Within r2SCAN on HSE06 geometries, the (Si_{Hf}–Ti_{Hf}) defect complex in ferroelectric orthorhombic HfO2 (charge +1, spin 1/2, about C1 symmetry, nucleus: Hf with 7 O at 2.00 to 2.47 Å, 2.47 Å from the atom with the most spin) (remark: a lower, rearranged state exists; the electron may be partly the host's own) is found to have a net spin on the atom (in its Voronoi cell) of -0.005 electrons.

Within r2SCAN on HSE06 geometries, the (Si_{C}–O_{i}) defect complex in 4H-SiC (4H polytype, charge -1, spin 1/2, on the hexagonal site of C, about Cs symmetry, nucleus: Si with 3 C at 1.86 to 1.89 Å and 1 Si at 2.22 Å, 2.22 Å from the atom with the most spin) (remark: this charge is never the stable one) is found to have a net spin on the atom (in its Voronoi cell) of 0.177 electrons.

Fe_{Ge} in Ge-I (at the measured lattice, charge -2, spin 2, about D2d symmetry, nucleus: Ge with 4 Ge at 2.44 to 2.45 Å, 7.99 Å from the atom with the most spin, mean of 4 alike) was studied in DD-PBE0 on HSE06 geometries, where its net spin on the atom (in its Voronoi cell) equals 0.006 electrons.

In_{P} in zinc-blende InP (charge -1, spin 1/2, about Cs symmetry, nucleus: P with 4 In at 2.54 to 2.57 Å, 4.32 Å from the atom with the most spin) was studied in PBEsol on HSE06 geometries, where its net spin on the atom (in its Voronoi cell) equals 0.036 electrons.

C on O's site next to Cl on O's site in monoclinic ZrO2 in P21/c (charge -2, spin 1/2, on the O site with 4 Zr at a mean 2.21 Å and the O site with 3 Zr at a mean 2.09 Å, about C1 symmetry, nucleus: Zr with 7 O at 2.06 to 2.29 Å, 5.55 Å from the atom with the most spin) was studied in DD-PBE0 on HSE06 geometries, where its net spin on the atom (in its Voronoi cell) equals 0.005 electrons.

The (Mn_{Ga}–Si_{Ga}) defect complex in wurtzite GaN in P6_3mc (charge 0, spin 5/2, about Cs symmetry, nucleus: Si with 4 N at 1.74 to 1.79 Å, part of the defect, 3.18 Å from the atom with the most spin) was studied in HSE06, where its net spin on the atom (in its Voronoi cell) equals 0.008 electrons, its net s spin on the atom (in its PAW sphere) equals 0.001 electrons, its net p spin on the atom (in its PAW sphere) equals 0.002 electrons and its net d spin on the atom (in its PAW sphere) equals 0.002 electrons.

Within r2SCAN on HSE06 geometries, Co_{La} in hexagonal La2O3 in P-3m1 (charge -2, spin 1, about C1 symmetry, nucleus: Co with 3 O at 1.91 to 2.29 Å and 2 La at 3.08 to 3.10 Å, part of the defect and with the most spin) is found to have a net spin on the atom (in its Voronoi cell) of 1.949 electrons.

The (Bi_{Si}–Zn_{Si}) defect complex in diamond cubic Si (charge 0, spin 1/2, about Cs symmetry, nucleus: Si with 3 Si at 2.33 to 2.34 Å and 1 Zn at 2.44 Å, with the most spin) was studied in PBEsol on HSE06 geometries (remark: probably depends on the cell's size), where its net spin on the atom (in its Voronoi cell) equals 0.142 electrons.

The (Zn_{Ga}–Zn_{Ga}) defect complex in 3C-GaP (charge -1, spin 1/2, about C2v symmetry, nucleus: Ga with 4 P at 2.34 to 2.37 Å, 4.5 Å from the atom with the most spin, mean of 4 alike) was studied in HSE06 (remark: probably depends on the cell's size), where its net spin on the atom (in its Voronoi cell) equals -0.001 electrons, its net s spin on the atom (in its PAW sphere) equals -0.001 electrons, its net p spin on the atom (in its PAW sphere) equals -0.002 electrons and its net d spin on the atom (in its PAW sphere) equals 0.003 electrons.

Within DD-PBE0 on HSE06 geometries, the (N_{As}–H_{i}) defect complex in zinc-blende GaAs in F-43m (charge 0, spin 1/2, about C3v symmetry, nucleus: Ga with 4 As at 2.44 to 2.45 Å, 3.9 Å from the atom with the most spin, mean of 3 alike) is found to have a net spin on the atom (in its Voronoi cell) of 0.026 electrons.

The (Zr_{Si}–Cu_{i}) defect complex in α-quartz SiO2 in P3_221 (charge 0, spin 1/2, about C1 symmetry, nucleus: Zr with 4 O at 1.93 to 2.00 Å and 1 Cu at 2.61 Å, part of the defect, 2.61 Å from the atom with the most spin) was studied in PBEsol on HSE06 geometries (remark: this charge is never the stable one), where its net spin on the atom (in its Voronoi cell) equals 0.179 electrons.

The (La_{Hf}–La_{Hf}) defect complex in hafnon (HfSiO4) (charge 0, spin 1, about C1 symmetry, nucleus: Si with 4 O at 1.59 to 1.65 Å, 1.65 Å from the atom with the most spin) was studied in PBEsol on HSE06 geometries (remark: the defect's images may have set the spin's place), where its net spin on the atom (in its Voronoi cell) equals -0.006 electrons.

Within DD-PBE0 on HSE06 geometries, W on Hf's site in HfZrO4 in Pc (polar orthorhombic phase, Hf and Zr in alternate (001) planes, charge -2, spin 1, about C1 symmetry, nucleus: W with 6 O at 2.07 to 2.28 Å and 1 Zr at 2.87 Å, part of the defect and with the most spin) (remark: this charge is never the stable one) is found to have a net spin on the atom (in its Voronoi cell) of 1.581 electrons.

Within PBEsol on HSE06 geometries, Co_{Si} in Si2N2O in Cmc2_1 (charge -2, spin 3/2, about C1 symmetry, nucleus: Si with 1 O at 1.56 Å and 3 N at 1.74 to 1.75 Å, 3.13 Å from the atom with the most spin) is found to have a net spin on the atom (in its Voronoi cell) of 0.012 electrons.

The (Cl_{O}–Zr_{Al}) defect complex in alpha-Al2O3 (charge +1, spin 1/2, about C1 symmetry, nucleus: Al with 5 O at 1.77 to 2.03 Å and 1 Cl at 2.13 Å, 4.09 Å from the atom with the most spin) was studied in PBEsol on HSE06 geometries, where its net spin on the atom (in its Voronoi cell) equals 0.014 electrons.

Within r2SCAN on HSE06 geometries, the (Zn_{Sn}–H_{i}) defect complex in cassiterite (SnO2) (charge 0, spin 1/2, about C1 symmetry, nucleus: Sn with 6 O at 2.01 to 2.15 Å, 2.15 Å from the atom with the most spin) is found to have a net spin on the atom (in its Voronoi cell) of -0.007 electrons.